MgBeBr<sub>4</sub> (Cmcm, orthorhombic)
functional: r2SCAN meta-GGA
remark: without LO-TO splitting
top optical phonon: 595 cm⁻¹

BiAl(BO₃)₂ (R3̄)
functional: r2SCAN meta-GGA
remark: without LO-TO splitting
top optical phonon: 1264 cm⁻¹

NaBCNH3 (P-3m1)
functional: HSE06 hybrid DFT
remark: without LO-TO splitting
top optical phonon: 2509 cm⁻¹

La2SnS4 (Cc)
functional: r2SCAN+rVV10
remark: without LO-TO splitting
top optical phonon: 284 cm⁻¹

Na<sub>3</sub>SCl (P6<sub>3</sub>mc, hexagonal)
functional: r2SCAN+rVV10
remark: without LO-TO splitting
top optical phonon: 256 cm⁻¹

NaNbBr<sub>2</sub>Cl<sub>6</sub> (P-1, triclinic)
functional: r2SCAN+rVV10
remark: without LO-TO splitting
top optical phonon: 368 cm⁻¹

CuAuSe<sub>4</sub> (P2<sub>1</sub>/m, monoclinic)
functional: r2SCAN meta-GGA
remark: without LO-TO splitting
top optical phonon: 244 cm⁻¹

ScAlSe₃ (Pm)
functional: r2SCAN+rVV10
remark: without LO-TO splitting
top optical phonon: 409 cm⁻¹

LaAlO3 (Imma)
functional: r2SCAN meta-GGA
remark: without LO-TO splitting
top optical phonon: 767 cm⁻¹

KTeO<sub>3</sub> (Fm-3m, cubic)
functional: r2SCAN meta-GGA
remark: without LO-TO splitting
top optical phonon: 609 cm⁻¹

Na2PtS2 (Cmc21)
functional: r2SCAN meta-GGA
remark: without LO-TO splitting
top optical phonon: 356 cm⁻¹

Na<sub>2</sub>BeF<sub>4</sub> (P2<sub>1</sub>/c, monoclinic)
functional: r2SCAN meta-GGA
remark: without LO-TO splitting
top optical phonon: 923 cm⁻¹